DFT results

[PBEsol] Mn4Ru8Sb3As (space group Pm-3m, No. 221): formation energy per atom = -0.08 eV per atom